DFT results

Nb3GaC (Cmcm), neutral Nb vacancy (15-fold site), 30-atom cell, from the pure elements / HSE (remark: doubtful: it includes the strain energy of another functional's geometry) / ΔE$_{f}$ 4.17 eV
Ca$_{3}$PtGa$_{3}$Sn$_{2}$ (No. 157), neutral V$_\text{Sn}$ center, 27-atom cell, from the pure elements / PET-OMat-S (machine-learned potential) / ΔE$_{f}$ 0.98 eV
FePtPdNi$_{5}$ (No. 123), neutral Fe$_\text{Pt}$ center, 32-atom cell, from the pure elements / SevenNet-l3i5 (machine-learned potential) / ΔE$_{f}$ 0.04 eV
TaNbP2 (C2), neutral P vacancy (site 3 of 4), 36-atom cell, from the pure elements / HSE (remark: doubtful: it includes the strain energy of another functional's geometry) / ΔE$_{f}$ 4.74 eV
BaSrGa$_{4}$O$_{8}$ (No. 162), neutral Cu$_\text{i}$ center, 42-atom cell, from the pure elements / vdW-DF3-opt2 (remark: doubtful: it includes the strain energy of another functional's geometry) / ΔE$_{f}$ 3.32 eV
ScIr$_{2}$In (No. 123), neutral V$_\text{In}$ center, 32-atom cell, from the pure elements / GGA-PBEsol / ΔE$_{f}$ 3.43 eV
In$_{4}$Ga$_{2}$As$_{5}$Sb (No. 3), neutral V$_\text{Ga}$ center, 24-atom cell, from the pure elements / PET-MAD-S 1.6 (machine-learned potential) / ΔE$_{f}$ 3.46 eV
YFe$_{4}$Ni$_{8}$ (No. 12), neutral Fe$_\text{Ni}$ center (14-fold site), 26-atom cell, from the pure elements / r²SCAN / ΔE$_{f}$ -0.12 eV
In$_{6}$N$_{5}$As (No. 156), neutral V$_\text{N}$ center (site 2 of 5), 36-atom cell, from the pure elements / r²SCAN / ΔE$_{f}$ 2.06 eV
LaIrCoSi2 (I-4m2), neutral Si vacancy, 25-atom cell, from the pure elements / HSE (remark: doubtful: it includes the strain energy of another functional's geometry) / ΔE$_{f}$ 3.94 eV
Nb$_{2}$Mo$_{3}$ (No. 123), neutral V$_\text{Mo}$ center (site 4 of 4), 40-atom cell, Mo-rich / r²SCAN / ΔE$_{f}$ 3.17 eV
LaAg$_{2}$Al$_{3}$ (No. 191), neutral Al$_\text{Ag}$ center, 36-atom cell, from the pure elements / GGA-PBEsol / ΔE$_{f}$ 0.58 eV
AlSCl, neutral V$_\text{S}$ center in a sheet, 36-atom cell, from the pure elements / HSE (remark: doubtful: it includes the strain energy of another functional's geometry) / ΔE$_{f}$ 4.33 eV
TiTaNbIr (No. 216), neutral V$_\text{Ti}$ center, 32-atom cell, from the pure elements / DFT-LDA (remark: doubtful: it includes the strain energy of another functional's geometry) / ΔE$_{f}$ 4.23 eV
PbCdSn2Te4 (P2/m), neutral Pb vacancy, 32-atom cell, from the pure elements / r²SCAN / ΔE$_{f}$ 1.25 eV
FeCoGaSi (No. 216), neutral V$_\text{Ga}$ center, 32-atom cell, from the pure elements / HSE (remark: doubtful: it includes the strain energy of another functional's geometry) / ΔE$_{f}$ 0.25 eV
Y2InSn2 (P4/mbm), neutral In vacancy, 30-atom cell, from the pure elements / GAM (remark: doubtful: it includes the strain energy of another functional's geometry) / ΔE$_{f}$ 0.65 eV
InAl$_{5}$As$_{6}$ (No. 5), neutral As$_\text{In}$ center, 48-atom cell, from the pure elements / GGA-PBEsol / ΔE$_{f}$ 1.62 eV
YbCo2 (Fd-3m), neutral Yb vacancy, 24-atom cell, Co-rich / MACE-MPA-0 (machine-learned potential) / ΔE$_{f}$ 1.15 eV
Sn$_{7}$Ge$_{6}$Si$_{3}$ (No. 6), neutral Ge$_\text{Si}$ center (site 1 of 3), 32-atom cell, from the pure elements / GGA-PBEsol / ΔE$_{f}$ -0.11 eV
BeZn$_{3}$SeTe$_{3}$ (No. 8), neutral V$_\text{Se}$ center, 32-atom cell, from the pure elements / r2SCAN+D4 / ΔE$_{f}$ 3.92 eV
Ti4SbN2S (P-6m2), neutral N vacancy, 32-atom cell, from the pure elements / HSE (remark: doubtful: it includes the strain energy of another functional's geometry) / ΔE$_{f}$ 4.12 eV
CdIn$_{2}$Se$_{4}$ (No. 121), neutral V$_\text{In}$ center (site 2 of 2), 28-atom cell, from the pure elements / AM05 (remark: doubtful: it includes the strain energy of another functional's geometry) / ΔE$_{f}$ 3.67 eV
RuNi$_{8}$ (No. 139), neutral Ru$_\text{Ni}$ center (next to 11 Ni and 1 Ru), 27-atom cell, Ni-rich / r²SCAN / ΔE$_{f}$ 0.21 eV